Computed values

Q: What does HSE06+D3(BJ) give for a two-dimensional (2D) nanosheet of At₂Br (space group C2) (3-layer slab)?
A: The electron affinity χ is 4.94 eV.

Task: estimate the PET-MAD-S 1.6 (machine-learned potential) result for Ti₄SbN₂S (space group P-6m2).
Answer: minimum optical phonon frequency ω_min at the Γ point (imaginary modes negative) 90.84 1/cm

Task: estimate the DD-RSH-CAM result for a C_Ge center (site 1 of 2) in germanium(IV) selenide (GeSe₂) (space group Fdd2) (1 in every 12 substituted).
Answer: calculated largest spacing between adjacent energy levels near the Fermi level 2.715 eV and calculated electronic gap between occupied and empty levels 2.715 eV
Measurements on undoped GeSe2 (amorphous, glass) find an optical gap of 2.24 eV (approximate).

Q: What does PBEsol+DMFT give for a neutral V_O center (next to 2 Nb) in barium manganese niobate (Ba₃MnNb₂O₉) (space group P-3m1) (30 atoms/cell)?
A: The maximum dynamically screened moment of a d shell in the paramagnetic state is 4.801 Bohr magnetons and the max. d-shell μ_inst is 4.822 Bohr magnetons.